Simulation summary

compound & system & method & remark & computed host band gap change from the same number of free electrons alone (jellium countercharge, no dopant atoms) [eV] \\
\hline
hexagonal AlN (P63mc) with O substituting for 2.78% of the N atoms (1.3×10²¹ cm⁻³) & periodically doped with neutral impurities, r2SCAN cell parameters from before doping, excluding SOC & HSE06 on r²SCAN geometries & this method missed its lab check & -0.101 \\